{"compound": "Na3Sc8Zr3S16", "space_group": "R3m", "system": "(10-14) surface", "method": "r²SCAN", "surface energy γ [J m⁻²]": 0.6}